DFT results

crystal & space group & case & functional & remark & result \\
\hline
BuSH adsorbed on amorphous SiO2 with 4.1 F per nm² & - & coverage 0.69 per nm², intact & RPBE-D3//r2SCAN+rVV10 & not checked against measurements; one small patch, and a learned potential made the glass; the surface is metastable, as it has a lower form & adsorption energy (negative if bound) -0.57 eV \\
chlorine substituting for oxygen in amorphous InGaZnO₄ generated with a cooling rate of 270 K/ps & - & at an O site originally bonded to Ga at 1.87 Å, Zn at 2.03 Å, Zn at 2.05 Å, In at 2.26 Å & HSE06 (relaxed in HSE06) & a learned potential made the glass; not checked against measurements; one site in one model; includes a lasting rearrangement of the glass & reaction energy of filling the O vacancy (negative if favourable) (from ½Cl2, charge 0 when empty and +1 when filled, Fermi level at the conduction band minimum) -1.97 eV; reaction energy of filling the O vacancy (negative if favourable) (from ½Cl2, charge +2 when empty and +1 when filled, Fermi level at the conduction band minimum) -1.51 eV \\
reaction MoO(acac)2* → MoO(acac)* + acac* on Mo(321) & - & acac: acetylacetonate & r2SCAN+rVV10//rev-vdW-DF2 & the same calculation in rev-vdW-DF2 missed its lab check & activation barrier from the adsorbed reactant 0.72 eV \\
Ir_6 cluster on TiN(111) with O at 100% of the next-layer N sites & - & lowest heaped or upright form & r2SCAN+rVV10 & an idealized termination & shortest Ir-Ir distance within the cluster 2.36 Å; shortest distance to a surface O atom 2.04 Å; net Bader charge on the cluster 1.25 e; net Hirshfeld spin moment on the cluster 5.6 μB; adhesion energy against the free cluster frozen in this shape (positive if bound) 4.08 eV \\
Si(110) covered by a monolayer of hydrogen (one atom bound to each uppermost Si) & - & reaction Si-H* + BCl3 → Si-BCl2* + HCl, 1.25 nm² cell, gas at 10 Pa & transition-state theory on optB88-vdW//r2SCAN+rVV10 & r2SCAN+rVV10 missed its lab check on sticking probabilities; with estimated vibrations & log10 of the rate constant of the reaction from the adsorbed state in s⁻¹ (250 °C) -6.6 \\
elementary step *RuCl(CO)₃ + *AlH₃Cl → *RuHCl(CO)₃ + *AlH₂Cl on the Ru(0001) surface & - & - & optB88-vdW//rev-vdW-DF2 & this method puts whole depositions too far uphill; a ligand is bound by another atom than usual & reaction energy (each species adsorbed separately) 0.59 eV \\
[Zn(H₂O)₆]²⁺ + C₄H₅NO₄²⁻ = [Zn(C₄H₅NO₄)(H₂O)₃] + 3 H₂O (aqueous) & - & ligand, in any protonation state: L-aspartate & ωB97M-V/SMD//B3LYP-D4 with 12 explicit outer waters plus a DLPNO-CCSD(T) correction found without them & the same calculation in ωB97M-V/SMD missed its lab check; the method's mean absolute error on like measurements is 2.3 log units & log10 of the binding constant at 25 °C 11.3 \\
monoclinic hafnium oxide & P2₁/c & Fe-for-Hf substitution (Fe_Hf), net spin 6 μB at charge +2 and 5 μB at charge +1 & HSE & the same atoms are lower as another defect; the spin is unsure; the host also self-traps holes; from an extrapolated curve; such barriers missed their lab check, and real ones can be far lower & Marcus capture barrier (hole capture at charge +1) 0.14 eV \\